compound & space group & method & result \\
\hline
triclinic C12H11BrN2O2 & P-1 & r2SCAN+rVV10 & average net Bader charge per C atom 0.33 e; average net Bader charge per H atom 0.11 e; average net Bader charge per O atom -1.19 e; average net Bader charge per N atom -1.35 e; average net Bader charge per Br atom -0.06 e \\
Y2ScSi2 & P4/mbm & r2SCAN & average net Bader charge per Y atom 1.48 e; average net Bader charge per Sc atom 0.88 e; average net Bader charge per Si atom -1.92 e \\
monoclinic Na2Zn2(C2O4)3·2H2O & P2_1/c & r2SCAN+rVV10 & average net Bader charge per Na atom 0.90 e; average net Bader charge per Zn atom 1.43 e; average net Bader charge per H atom 0.65 e; average net Bader charge per C atom 1.75 e; average net Bader charge per O atom -1.27 e \\
tetragonal Cr2Pd9Te & P4/mmm & r2SCAN & average net Bader charge per Cr atom 1.02 e; average net Bader charge per Pd atom -0.26 e; average net Bader charge per Te atom 0.34 e \\
YAg5Al2 & Immm & r2SCAN & average net Bader charge per Y atom 1.67 e; average net Bader charge per Ag atom -0.72 e; average net Bader charge per Al atom 0.96 e \\
tetragonal HfFe4B4 & P4_2/nmc & r2SCAN & average net Bader charge per Hf atom 1.94 e; average net Bader charge per Fe atom 0.07 e; average net Bader charge per B atom -0.56 e \\
Sc3CoCu2 & Cmmm & r2SCAN & average net Bader charge per Sc atom 1.47 e; average net Bader charge per Co atom -1.54 e; average net Bader charge per Cu atom -1.43 e \\
orthorhombic SrCu2Au10 & Fmmm & r2SCAN & average net Bader charge per Sr atom 1.50 e; average net Bader charge per Cu atom 0.33 e; average net Bader charge per Au atom -0.22 e \\
alpha-lead fluoride & - & r2SCAN & average net Bader charge per Pb atom 1.61 e; average net Bader charge per F atom -0.80 e \\
trigonal Rb2Tl4O7 & P-31m & r2SCAN & average net Bader charge per Rb atom 0.86 e; average net Bader charge per Tl atom 1.52 e; average net Bader charge per O atom -1.11 e \\
Ca6VO8 & I4/mmm & r2SCAN+U & average net Bader charge per Ca atom 1.54 e; average net Bader charge per V atom 2.18 e; average net Bader charge per O atom -1.43 e \\
tetragonal Mg2RhPd9 & P4/mmm & r2SCAN & average net Bader charge per Mg atom 1.62 e; average net Bader charge per Rh atom 0.13 e; average net Bader charge per Pd atom -0.37 e \\
monoclinic Rb6I2Br3 & C2/m & r2SCAN+rVV10 & average net Bader charge per Rb atom 0.79 e; average net Bader charge per I atom -0.84 e; average net Bader charge per Br atom -0.86 e \\
cubic CaLa3N4 & Pm-3m & r2SCAN & average net Bader charge per Ca atom 1.47 e; average net Bader charge per La atom 1.81 e; average net Bader charge per N atom -1.73 e \\
monoclinic manganese disulfide & P2_1/m & r2SCAN+rVV10 & average net Bader charge per Mn atom 1.33 e; average net Bader charge per S atom -0.67 e \\
MnNi12In3 & P4/mmm & r2SCAN & average net Bader charge per Mn atom 0.68 e; average net Bader charge per Ni atom -0.19 e; average net Bader charge per In atom 0.54 e \\
triclinic CeBN2 & P-1 & r2SCAN & average net Bader charge per Ce atom 1.95 e; average net Bader charge per B atom 2.21 e; average net Bader charge per N atom -2.08 e \\
hexagonal Mg4RhPtSn2 & P-6m2 & r2SCAN & average net Bader charge per Mg atom 1.53 e; average net Bader charge per Rh atom -2.76 e; average net Bader charge per Pt atom -2.79 e; average net Bader charge per Sn atom -0.29 e \\
monoclinic SrAu2In3 & C2/m & r2SCAN & average net Bader charge per Sr atom 1.45 e; average net Bader charge per Au atom -1.16 e; average net Bader charge per In atom 0.29 e \\
BaSrCaWO6 & P-1 & r2SCAN & average net Bader charge per Ba atom 1.59 e; average net Bader charge per Sr atom 1.65 e; average net Bader charge per Ca atom 1.57 e; average net Bader charge per W atom 3.14 e; average net Bader charge per O atom -1.32 e \\
tetragonal FeAu3 & P4/mmm & r2SCAN & average net Bader charge per Fe atom 0.78 e; average net Bader charge per Au atom -0.26 e \\
tetragonal Ta4MnNi & I422 & r2SCAN & average net Bader charge per Ta atom 0.57 e; average net Bader charge per Mn atom -0.84 e; average net Bader charge per Ni atom -1.44 e \\
orthorhombic CrB2O6 & Ibam & r2SCAN & average net Bader charge per Cr atom 2.25 e; average net Bader charge per B atom 2.45 e; average net Bader charge per O atom -1.19 e \\
monoclinic Sr2N2S & C2/c & r2SCAN & average net Bader charge per Sr atom 1.53 e; average net Bader charge per N atom -0.76 e; average net Bader charge per S atom -1.53 e \\
monoclinic Tl3Mn2I8 & C2/m & r2SCAN+U+rVV10 & average net Bader charge per Tl atom 0.62 e; average net Bader charge per Mn atom 1.17 e; average net Bader charge per I atom -0.53 e \\
orthorhombic Ca2Ir3Ge4 & Cmce & r2SCAN & average net Bader charge per Ca atom 1.37 e; average net Bader charge per Ir atom -1.00 e; average net Bader charge per Ge atom 0.07 e \\
rhombohedral Sc2BiSe & R-3m & r2SCAN & average net Bader charge per Sc atom 1.56 e; average net Bader charge per Bi atom -1.53 e; average net Bader charge per Se atom -1.58 e \\
triclinic TiNb4V & P-1 & r2SCAN & average net Bader charge per Ti atom 0.83 e; average net Bader charge per Nb atom -0.23 e; average net Bader charge per V atom 0.10 e \\
Y3Pd3Ag2 & P63/mcm & r2SCAN & average net Bader charge per Y atom 1.62 e; average net Bader charge per Pd atom -1.43 e; average net Bader charge per Ag atom -0.29 e \\
tetragonal BaSr3Pt & I4mm & r2SCAN+rVV10 & average net Bader charge per Ba atom 0.74 e; average net Bader charge per Sr atom 0.62 e; average net Bader charge per Pt atom -2.59 e \\
CaPt4Si2 & P42/mnm & r2SCAN & average net Bader charge per Ca atom 1.43 e; average net Bader charge per Pt atom -0.90 e; average net Bader charge per Si atom 1.09 e \\
tetragonal CrNiPdPt & I-4m2 & r2SCAN & average net Bader charge per Cr atom 1.06 e; average net Bader charge per Ni atom 0.16 e; average net Bader charge per Pd atom -0.38 e; average net Bader charge per Pt atom -0.84 e \\